Calculated properties

[HISS] LaCuO3 in Pbcm, (110) surface, 7.6 Å film: electron affinity (EA) = 3.1 eV
[PBEsol] rhombohedral BaVF₆ (112̄0) surface in No. 148, 3.7 Å thick film: electron affinity (EA) = 5.3 eV
[PBEsol] germanium telluride (GeTe), sheet: electron affinity (EA) = 3.9 eV
[PBEsol] orthorhombic GaAlBAs₃ (100) surface in No. 44, 3.8 Å thick film: electron affinity (EA) = 3.9 eV